Calculated properties

## Ga3AlP4 (P-43m), strontium on the aluminum site, alloy with ordered site occupancies
G0W0@r2SCAN + r2SCAN relaxation energies results
remark: not converged with the cell's size; not checked against measurements
(0/-) acceptor level above the valence band: 0.72 eV

## YAl3N4 (Cm), rhenium on the aluminum site, chemically ordered alloy, 2a site, 4 N neighbors, mean bond length 1.96 Å
r2SCAN with HSE06 band edges results
remark: a charge may not be stable; such peaks were too low in GaN
emission peak energy for radiative hole capture in charge state +1: 1.19 eV

## aqueous [Ge(C3H2O4)(H2O)], trigonal pyramidal, singlet, ligand bound by 2 carboxyl O; ligand, in any protonation state: malonate
B3LYP-D4/C-PCM with no outer waters results
largest harmonic wavenumber: 3780 cm⁻¹

## Pca2_1 Hf0.5Zr0.5O2:(Gd,Ge) with 6.25% Gd and 3.12% Ge on the cation sublattice and 1.56% charge-compensating V_O on the O sublattice, zero stress, one Zr15Hf14Gd2GeO63 special quasirandom structure (SQS)
r2SCAN+rVV10 results
remark: not checked against measurements
average ion-clamped dielectric constant ε_∞: 4.82

## bixbyite In2O3, interstitial hydrogen atom neighboring carbon on the oxygen site, total magnetic moment 1 μB for q = +2 and 0 μB for q = +1
DD-r2SCAN + one-dimensional multiphonon theory with HSE06 coupling results
remark: it has rearranged away from the named sites; one charge is never the lowest (negative U); a lower electronic state was found; other routes probably dominate; such values missed their lab check badly, and real capture can be far faster
direct MPE electron capture cross section at room temperature (initial charge +2): 1e-14 cm²

## α-quartz SiO2(0001) (9.7 geminal silanols nm⁻²), band of the bend of OH bonded to Si (3 modes per cell) at the reacting site before the step O-H* + SiMe3(NMe2) → O-SiMe3* + HNMe2, A_cell = 1.4 nm²
DFT (PBEsol) results
remark: such values missed their lab check in r2SCAN+rVV10
intensity-weighted ⟨ν̃_harm⟩: 1052 cm⁻¹

## amorphous In-Ga-Zn oxide (In:Ga:Zn = 5:1:3), O atom (bonded to 2 In and 2 Zn; 2.72 Å from the defect) at an O vacancy holding two H (charge 0; as two H on metals; the missing O was bonded to 2 In, 1 Ga and 1 Zn; nearest metals Zn at 2.1 Å, Ga at 2.1 Å, In at 2.2 Å, In at 2.3 Å and In at 3.4 Å)
HSE06 on r2SCAN geometries results
remark: such values missed their lab check; a learned potential made the glass
¹⁷O NMR quadrupolar coupling parameter C_Q: -3.34 MHz

## 3C-SiC (F-43m), tungsten on the silicon site, q = +2
r2SCAN + T-matrix results
remark: not checked against measurements; the defect's scattering is probably a little low; a charged defect's resonance can depend on the cell's size
lowest resonant phonon-scattering frequency, sharp or broad, from the scattering phase shifts: 4.2 THz

## aqueous [CeO(C2H5NO2)(H2O)5]²⁺ ion, pentagonal bipyramidal, singlet, ligand bound by 1 carboxyl O, protonated at amine N; ligand, in any protonation state: glycinate
B3LYP-D4/C-PCM with no outer waters results
bond length r(O-H) at the H bearing the most positive charge: 0.971 Å
zero point energy E_ZP: 535.6 kJ mol⁻¹
CN of Ce: 7

## amorphous solid Ti54Al36C10, melted and then quenched
DFT (PBEsol) results
remark: some light atoms bonded to each other; a learned potential made the glass
typical nearest-neighbour C–C separation: 3.11 Å
typical distance from C to its nearest Al neighbor: 2.85 Å
typical distance from C to its nearest Ti neighbor: 2.07 Å
typical nearest-neighbour Al–Al separation: 2.63 Å
typical distance from Al to its nearest Ti neighbor: 2.65 Å
typical nearest-neighbour Ti–Ti separation: 2.73 Å

## amorphous indium-zinc oxide (1:2 In:Zn), O atom (bonded to 4 Zn; 3.52 Å from the defect) at interstitial H (charge +1; as a hydroxyl; nearest metals Zn at 2.4 Å, Zn at 2.5 Å, Zn at 2.6 Å, In at 2.7 Å and Zn at 3.0 Å)
r2SCAN meta-GGA results
remark: such values missed their lab check; a learned potential made the glass
¹⁷O NMR quadrupolar coupling parameter C_Q: 2.19 MHz
electric field gradient asymmetry parameter: 0.38

## the aqueous conversion of [Hg(NH2OH)(OH)(H2O)2]⁺ (distorted seesaw, singlet, ligand bound by 1 amine N, protonated at O on N) to [Hg(NH2OH)(OH)(H2O)]⁺ (T-shaped, singlet, ligand bound by 1 amine N, protonated at O on N), balanced by liquid water; ligand, in any protonation state: hydroxylamine
LC-ωPBE-D3(BJ)/SMD//B3LYP-D4 with no outer waters results
remark: not checked against measurements
standard Gibbs free energy change at 25 °C: -3.2 kJ mol⁻¹